## AlIr (No. 221), V_Ir–He complex, 8 Al and 6 Ir around the helium atom
r2SCAN meta-GGA results
remark: the real crystal is probably full of vacancies, unlike this ideal one
shortest He-Al distance: 2.49 Å
shortest He-Ir distance: 3.02 Å
distance of He from the nearest ideal Ir site (a vacated one): 0.00 Å